crystal & symmetry & system & functional & remark & ionization energy [eV] & experimental value \\
\hline
SrGeN2 & No. 122 & (1 1 0) surface plane, 8.0 Å film & LDA & - & 4.33 & - \\
AcBr2I & No. 63 & (1 0 0) surface plane, 9.6 Å film & HISS & - & 6.90 & - \\
SrW2O6 & C2/m & (010) surface, 13.2 Å film & v2-sregTM & - & 6.03 & - \\
CdZn3S2Te2 & No. 156 & (11-20) surface plane, 8.3 Å film & MGGAC & - & 6.10 & - \\
rubidium lithium ruthenium fluoride (RbLiRuF6) & No. 149 & (11-20) surface plane, 7.9 Å film & r2SCAN & - & 6.11 & - \\
Al2Si2P3Br3 & No. 157 & ultrathin sheet, 3 layers & r²SCAN+D3(BJ) & doubtful & 6.37 & - \\
rubidium lithium yttrium chloride (RbLi2YCl6) & No. 148 & (11-20) surface plane, 13.0 Å film & r2SCAN & - & 7.55 & - \\
cation-ordered orthorhombic zinc titanium nitride & - & (0 1 0) surface plane, 16.2 Å film & r²SCAN+rVV10 & - & 4.65 & - \\
AgF & P63/mmc & (10-10) surface, 5.3 Å film & HSE06 & doubtful: the cell's symmetry or starting geometry may have kept it from a lower structure & 6.70 & - \\
magnesium telluride (MgTe) & No. 59 & (0 1 0) surface plane, 7.0 Å film & PBEsol & - & 5.66 & - \\
In2Ga2STe5 & No. 8 & (0 1 0) surface plane, 6.2 Å film & HISS & doubtful: the cells may differ in a second way, such as a distortion that only some of them made, so their differences needn't come from the stated change & 6.06 & - \\
stannic selenide (SnSe2) & - & ultrathin sheet & PBEsol & - & 5.97 & - \\
NaO & Cmce & (110) surface, 6.4 Å film & TASK & - & 2.94 & - \\
lead palladium chloride (Pb2PdCl6) & No. 14 & (0 0 1) surface plane, 12.1 Å film & HSE06 & - & 7.36 & - \\
magnesium cadmium oxide (MgCd4O5) & No. 87 & (0 0 1) surface plane, 4.6 Å film & HSE12 & - & 5.74 & - \\
orthorhombic LuFeO3 & No. 62 & (1 0 0) surface plane, 11.0 Å film & r2SCAN & - & 4.92 & - \\
barium bismuth oxide (BaBi2O6) & No. 162 & (10-11) surface plane, 14.8 Å film & r2SCAN & - & 6.93 & - \\
ZnInGeAs3 & No. 8 & (0 1 0) surface plane, 6.1 Å film & r²SCAN+D3(BJ)-ATM & - & 5.12 & - \\
LiC2HO2 & No. 2 & (0 1 0) surface plane, 9.4 Å film & PBEsol & - & 6.31 & - \\
In2SbBi & I-42d & (110) surface, 9.4 Å film & LDA & - & 4.40 & - \\
mercury zinc sulfide (HgZn2S3) & No. 44 & (1 0 0) surface plane, 5.8 Å film & PBEsol & - & 5.87 & - \\
cesium silver niobium sulfide (Cs2AgNbS4) & No. 70 & (0 1 0) surface plane, 17.6 Å film & PBEsol & - & 4.72 & - \\
potassium fluoride (KF) & No. 221 & (1 1 0) surface plane, 11.2 Å film & PBEsol & - & 5.48 & KF (Fm-3m): ionisation energy 10.44 eV (photoelectric threshold) \\
cadmium mercury telluride (CdHgTe2) & No. 62 & (0 0 1) surface plane, 12.0 Å film & HSE12s & - & 5.12 & - \\